r2SCAN run on Co2CuHf2 (Immm) finished: states at the Fermi level = 0.67 per eV per atom
r2SCAN run on Ag3Pd2Sr (P6/mmm) finished: states at the Fermi level = 0.29 per eV per atom
r2SCAN run on Y4MgZnAl2 (R-3m) finished: states at the Fermi level = 0.57 per eV per atom
r2SCAN run on Ca8Ga2Sn (C2/m) finished: states at the Fermi level = 0.40 per eV per atom
r2SCAN run on As3Ca2MgRh4 (P-4m2) finished: states at the Fermi level = 0.59 per eV per atom
r2SCAN run on GaHfRu2 (Fm-3m) finished: states at the Fermi level = 0.88 per eV per atom
r2SCAN run on Cr3NNb3 (Fd-3m) finished: states at the Fermi level = 0.69 per eV per atom
r2SCAN run on Ca3NSi (Pm-3m) finished: states at the Fermi level = 0.58 per eV per atom
r2SCAN run on Mg2Ni2Ga (Immm) finished: states at the Fermi level = 0.44 per eV per atom
r2SCAN+rVV10 run on Br8Na6Tl (Fm-3m) finished: states at the Fermi level = 0.11 per eV per atom
r2SCAN run on Hf2Ru3Ga (P4/mmm) finished: states at the Fermi level = 0.34 per eV per atom
r2SCAN run on Ag2CaGa3 (P6/mmm) finished: states at the Fermi level = 0.27 per eV per atom
r2SCAN run on AgBaMg (P-62m) finished: states at the Fermi level = 0.80 per eV per atom
r2SCAN run on Al11AuMg17 (Cm) finished: states at the Fermi level = 0.32 per eV per atom
r2SCAN run on AlCa2Pd4Si3 (P-4m2) finished: states at the Fermi level = 0.48 per eV per atom
r2SCAN run on Au3InSn (P2_1/m) finished: states at the Fermi level = 0.35 per eV per atom
r2SCAN run on ScTi5C6 (C2/m) finished: states at the Fermi level = 0.22 per eV per atom
r2SCAN run on Au2In2Zn (Pmmn) finished: states at the Fermi level = 0.27 per eV per atom
r2SCAN run on La7Sb (Fm-3m) finished: states at the Fermi level = 0.97 per eV per atom
r2SCAN run on Ag8AuMg2 (C2/m) finished: states at the Fermi level = 0.26 per eV per atom
r2SCAN run on In3IrLa (Pnma) finished: states at the Fermi level = 0.38 per eV per atom
r2SCAN run on As2PbZn2 (P-3m1) finished: states at the Fermi level = 0.052 per eV per atom
r2SCAN+rVV10 run on SrTe3 (P4/mmm) finished: states at the Fermi level = 0.30 per eV per atom
r2SCAN run on Fe2CoNi8 (C2/m) finished: states at the Fermi level = 0.80 per eV per atom